Task: estimate the rev-vdW-DF2 result for RuHCl(CO)3* → RuCl(CO)3* + H* on Ru(0001).
Answer: Ru-H bond length in the transition state (breaking bond) 2.17 Å, magnitude of the TS imaginary frequency with the slab atoms held fixed 334 1/cm, net adsorbate charge at the transition state from Bader analysis -0.97 e and ΔE_ZPE‡ for the forward reaction -0.04 eV